First-principles data

Task: estimate the r²SCAN+rVV10 result for the reaction Cr(CO)6 → Cr(CO)5* + CO (neutral ligand's displacement) on β-Si₃N₄(0001) with mixed NH₂ (6.0 per nm²) and NH (6.0 per nm²) termination (1.50 nm² surface cell).
Answer: length of the new Cr-N bond in the product 2.23 Å